Simulation summary

alpha-Al2O3 in R-3c, Zr on Al's site, charge 0, spin 1/2, about C1 symmetry, nucleus: Al with 6 O at 1.80 to 2.00 Å, 3.25 Å from the atom with the most spin by HSE06 hybrid DFT (remark: the isotropic part lacks core polarization) -> ²⁷Al isotropic hyperfine coupling constant 16.5 MHz, axial hyperfine coupling constant b of ²⁷Al with A∥ = a + 2b 0.85 MHz
wurtzite AlN in No. 186, Ge incorporated on the N sublattice, charge +1, spin 1, about Cs symmetry, nucleus: Al with 3 N at 1.86 to 1.88 Å and 1 Ge at 2.28 Å, 2.28 Å from the atom with the most spin by r2SCAN on HSE06 geometries (remark: the isotropic part lacks core polarization) -> ²⁷Al isotropic hyperfine coupling constant -0.05 MHz, axial hyperfine coupling constant b of ²⁷Al with A∥ = a + 2b 3.01 MHz